DFT results

Compound & Space group & Case & lab value & Functional & Remark & Heat of formation [eV per atom] \\
\hline
B₆N₃As₂P & P31m, No. 157 & - & - & PET-OMat-S (machine-learned potential) & - & 0.02 \\
cuprite (Cu₂O) & - & - & formation enthalpy -168.6 kJ/mol, or -0.5825 eV/atom (cubic) & PBEsol+D3 & - & -0.25 \\
TaHfSi & Ima2, No. 46 & - & - & DFT (PBEsol) & - & -0.69 \\
ZrSrTe₆ & Amm2, No. 38 & nanosheet, 1 ML & - & DFT (PBE) & doubtful: it includes the strain energy of another functional's geometry & -0.70 \\
Sn₅S₉Se & Cm, No. 8 & - & - & PET-OMat-S (machine-learned potential) & doubtful: it includes the strain energy of another functional's geometry & -0.36 \\
rutile HfO2 & P42/mnm & - & HfO2 (phase not stated): formation enthalpy -1110 kJ/mol & RPBE & doubtful: it includes the strain energy of another functional's geometry & -3.36 \\
GaIn₃Se₂S₂ & P3m1, No. 156 & - & - & DFT-LDA & - & -0.56 \\
Al3GaP2As2 & Pm & - & - & LAK & doubtful: it includes the strain energy of another functional's geometry & -0.62 \\
Sb₄Se₃Te₃ & Cm, No. 8 & nanosheet, 1 ML & - & r2SCAN+rVV10 & doubtful: it includes the strain energy of another functional's geometry & -0.12 \\
TiSn3O8 & P3m1 & - & - & WC & doubtful: it includes the strain energy of another functional's geometry & -1.69 \\
Al₂In₂Se₃Te₃ & Pm, No. 6 & - & - & PBE+D3(BJ) & - & -0.44 \\
TiZr₂HfO₈ & I4̄, No. 82 & - & - & DFT-LDA & - & -3.76 \\